* strontium magnesium titanium oxide SrMg2Ti2O7 [Imm2, orthorhombic]: r²SCAN splitting of the top two valence bands 0.02 eV
* HfBa5N4F2 [Amm2, orthorhombic]: r²SCAN splitting of the top two valence bands 0.02 eV
* InGaP2S8 [P222]: r2SCAN+rVV10 splitting of the top two valence bands 0.36 eV
* cesium copper silver phosphide Cs4CuAgP2 [C2/m, monoclinic]: r2SCAN+rVV10 splitting of the top two valence bands 0.55 eV
* SrBe2P2O8 [P21/c, monoclinic]: r²SCAN splitting of the top two valence bands 0.00 eV
* LaAcIn2Se4 [P2/m]: r2SCAN+rVV10 splitting of the top two valence bands 0.41 eV
* elpasolite ScKRb2F6 [Fm-3m, cubic]: r²SCAN splitting of the top two valence bands 0.00 eV
* Sr4Bi2O [P21/m]: r2SCAN+rVV10 splitting of the top two valence bands 0.08 eV